Calculated properties

Within PET-MAD-S 1.6 (machine-learned potential), Ni₂AgSn₆ (C2/m) ((001)-plane biaxial strain: -0.75%) is found to have an E_strain of 0.547 meV/atom and an avg. in-plane stress (+ = tension) of -0.531 GPa.
Mn₂CN₂O₂ (C2/m) was studied in HSE06, where its total magnetic moment per atom equals 0.0 μB per atom.
ZrSnSSe₃ (Cm) was studied in r²SCAN+rVV10, where its N(E) within ~0.2 eV of EF equals 0.151 states/eV per atom.
Sr₂Pt₃AuGa₄ (P-4m2) ((001)-plane biaxial strain: +1%) was studied in r2SCAN, where its N(E) within ~0.2 eV of EF equals 0.459 states/eV per atom, its E_strain equals 0.694 meV/atom and its avg. in-plane stress (+ = tension) equals 0.546 GPa.